Bi2Pd4Hf3Sb2 (space group Fmm2), neutral interstitial Hf (Hf_{i}), 33-atom cell, μi = μi(pure element)
functional: WC
remark: doubtful: it includes the strain energy of another functional's geometry
ΔEf: 0.38 eV

GaCo4Fe3 (space group P4/mmm), neutral Fe vacancy (V_{Fe}) (site 3 of 3), 32-atom cell, μi = μi(pure element)
functional: r2SCAN
ΔEf: 3.54 eV

Ge7Si2C3 (space group Cm), neutral C vacancy (V_{C}) (site 3 of 3), 36-atom cell, μi = μi(pure element)
functional: r2SCAN
ΔEf: -0.35 eV

beta-TcCl3, neutral Cl antisite on the Tc site (Cl_{Tc}), Cl-rich limit, 32-atom supercell
functional: r2SCAN+rVV10
ΔEf: -0.68 eV

MnCu2SiSe4 (space group I-42m), neutral Cu vacancy (V_{Cu}), 32-atom cell, μi = μi(pure element)
functional: r2SCAN
ΔEf: 0.32 eV

AlGa5N6 (space group Pm), neutral N vacancy (V_{N}) (site 6 of 6), 24-atom cell, μi = μi(pure element)
functional: PBEsol+D3(BJ)
remark: doubtful: it includes the strain energy of another functional's geometry
ΔEf: 4.00 eV

Al8Mn4Y (space group I4/mmm), neutral Mn vacancy (V_{Mn}), 26-atom cell, μi = μi(pure element)
functional: TM
remark: doubtful: it includes the strain energy of another functional's geometry
ΔEf: 2.11 eV

CdAg2GeTe4 (space group I-4), neutral Ge antisite on the Cd site (Ge_{Cd}), 32-atom cell, μi = μi(pure element)
functional: PBEsol
ΔEf: 1.37 eV

AlGa5Sb6 (space group Pmm2), neutral interstitial O atom (O_{i}), 24-atom cell, μi = μi(pure element)
functional: HSE06
remark: doubtful: it includes the strain energy of another functional's geometry
ΔEf: -1.88 eV

SnMoNb6 (space group Pm-3), neutral Nb antisite on the Mo site (Nb_{Mo}), 32-atom cell, μi = μi(pure element)
functional: rev-vdW-DF2
remark: doubtful: it includes the strain energy of another functional's geometry
ΔEf: 0.09 eV

GaZn2NiIr2Zr3 (space group Cm), neutral Ga antisite on the Ir site (Ga_{Ir}), 27-atom cell, μi = μi(pure element)
functional: PBEsol
ΔEf: 0.62 eV

AlGa4InN6 (space group R3), neutral Al antisite on the Ga site (Al_{Ga}) (site 2 of 2), 24-atom cell, μi = μi(pure element)
functional: HSE06
ΔEf: -1.90 eV